First-principles data

When Zr3C2N(10-10) (space group P-3m1) (slab thickness = 11.4 Å) is calculated with r²SCAN+SOC, the surface formation energy is 3.80 J/m^2.
When orthorhombic FeYO3(001) (slab thickness = 10.3 Å) is calculated with PET-OMat-S (machine-learned potential), the surface formation energy is 1.22 J/m^2.
When InTl4Br5(110) (space group I4/m) (slab thickness = 22.0 Å) is calculated with r²SCAN, the surface formation energy is 0.11 J/m^2.
We ran HSE on WFe5Si4(110) (space group P4/mmm) (slab thickness = 3.8 Å) (remark: doubtful: it includes the strain energy of another functional's geometry) and found that its surface formation energy is 1.61 J/m^2.
When the (11-20) surface of ZrNiCuAl (space group P-6m2) (6.2 Å film) is calculated with HSE (remark: doubtful: it includes the strain energy of another functional's geometry), the surface formation energy is 2.01 J/m^2.
When Al2ZnNi2(0001) (space group P-3m1) (slab thickness = 9.7 Å) is calculated with GGA-PBEsol, the surface formation energy is 1.76 J/m^2.
We ran HISS on the (100) surface of PbSnSe2 (space group Cmmm) (10.6 Å film) (remark: doubtful: it includes the strain energy of another functional's geometry) and found that its surface formation energy is 0.43 J/m^2.
When AgPSe(100) (space group Pnma) (slab thickness = 18.4 Å) is calculated with GGA-PBEsol, the surface formation energy is 0.23 J/m^2.
We ran GGA-PBEsol on Sn2IrEu(001) (space group Cmcm) (slab thickness = 3.7 Å) and found that its surface formation energy is 1.16 J/m^2.
When VZn2AcN4(100) (space group I-42m) (slab thickness = 8.0 Å) is calculated with BEEF-vdW (remark: doubtful: it includes the strain energy of another functional's geometry), the surface formation energy is 1.26 J/m^2.
When Ti8C3N2(110) (space group C2/m) (slab thickness = 15.4 Å) is calculated with PET-MAD-S 1.6 (machine-learned potential), the surface formation energy is 2.54 J/m^2.
We ran r²SCAN on ZnPdLa4(101) (space group P4/mcc) (slab thickness = 7.0 Å) (remark: doubtful: it includes the strain energy of another functional's geometry) and found that its surface formation energy is 0.75 J/m^2.